Computed values

When cubic ScPt (111)/trigonal ThCu2P2 (0001) is calculated with r2SCAN+rVV10, the minimum interfacial distance is 2.48 Å and the interface dipole is -0.11 eV. We ran r2SCAN+rVV10 on cubic Ag (110)/cubic Sc2O3 (110) and found that its minimum interfacial distance is 2.40 Å and its interface dipole is 1.11 eV. We ran r2SCAN+rVV10 on cubic Pd (100)/trigonal SnSe2 (0001) and found that its minimum interfacial distance is 2.40 Å and its interface dipole is -0.17 eV. We ran r2SCAN+rVV10 on hexagonal NbN (10-11)/orthorhombic GeS (100) and found that its minimum interfacial distance is 2.37 Å and its interface dipole is 0.04 eV. We ran r2SCAN+rVV10 on monoclinic TaAs2 (100)/trigonal Si3N4 (10-10) and found that its minimum interfacial distance is 1.83 Å and its interface dipole is -1.44 eV. When tetragonal TiAl (110)/monoclinic Sb2AsS2 (20-1) is calculated with r2SCAN+rVV10, the minimum interfacial distance is 2.28 Å and the interface dipole is -0.21 eV. When Pnma HfSi(110) on P2/c ScNbO4(110) is calculated with r2SCAN+rVV10, the minimum interfacial distance is 2.03 Å and the interface dipole is 0.56 eV. We ran r2SCAN+rVV10 on trigonal Rb2PtC2 (11-20)/cubic SiC2N4 (111) and found that its minimum interfacial distance is 2.25 Å and its interface dipole is -1.63 eV. We ran r2SCAN+rVV10 on tetragonal Zr3Ge (110)/rhombohedral BaTiO3 (11-20) and found that its minimum interfacial distance is 2.09 Å and its interface dipole is 0.20 eV. We ran r2SCAN+rVV10 on orthorhombic Ru2Si (001)/cubic RuSi (110) and found that its minimum interfacial distance is 2.28 Å and its interface dipole is -0.53 eV. We ran r2SCAN+rVV10 on P63/mmc BN(0001) on P41212 SiO2(101) and found that its minimum interfacial distance is 1.49 Å and its interface dipole is -2.58 eV. When orthorhombic MoP2 (010)/orthorhombic InGaN2 (100) [wurtzite (11-20)] is calculated with r2SCAN+rVV10, the minimum interfacial distance is 1.66 Å and the interface dipole is 0.02 eV. When Fm-3m Ag(110) on C2/m Sc2Si2O7(010) is calculated with r2SCAN+rVV10, the minimum interfacial distance is 2.34 Å and the interface dipole is 0.82 eV. We ran r2SCAN+rVV10 on rhombohedral Pt3Te4 (0001)/monoclinic HfS3 (001) and found that its minimum interfacial distance is 3.66 Å and its interface dipole is -0.02 eV. We ran r2SCAN+rVV10 on hexagonal AuSn (10-10)/rhombohedral AlF3 (11-20) and found that its minimum interfacial distance is 3.04 Å and its interface dipole is -0.34 eV. We ran r2SCAN+rVV10 on orthorhombic Cu3Ge (001)/tetragonal Ga2Te5 (101) and found that its minimum interfacial distance is 2.43 Å and its interface dipole is 0.01 eV. We ran r2SCAN+rVV10 on Fm-3m LaSe(100) on P-3m1 Ge2Sb2Te5(0001) and found that its minimum interfacial distance is 3.24 Å and its interface dipole is -1.79 eV. When Pnma CoB(001) on R-3c Al2O3(01-12) is calculated with r2SCAN+rVV10, the minimum interfacial distance is 1.44 Å and the interface dipole is 0.98 eV. When tetragonal NbTe4 (100)/tetragonal SnO2 (110) is calculated with r2SCAN+rVV10, the minimum interfacial distance is 2.16 Å and the interface dipole is -1.08 eV. We ran r2SCAN+rVV10 on tetragonal BaTiO3 (100)/cubic ZnS (110) and found that its minimum interfacial distance is 2.04 Å. When cubic Nb3Pt (100)/tetragonal CaHI (001) is calculated with r2SCAN+rVV10, the minimum interfacial distance is 2.98 Å and the interface dipole is 1.10 eV. When cubic NbN (100)/cubic LiF (100) is calculated with r2SCAN+rVV10, the minimum interfacial distance is 2.29 Å and the interface dipole is 0.67 eV. When orthorhombic NiGe (101)/cubic Mg2Si (111) is calculated with r2SCAN+rVV10, the minimum interfacial distance is 2.38 Å and the interface dipole is 1.88 eV. We ran r2SCAN+rVV10 on orthorhombic CuSe2 (101)/orthorhombic GeSe (100) and found that its minimum interfacial distance is 3.10 Å and its interface dipole is 0.42 eV.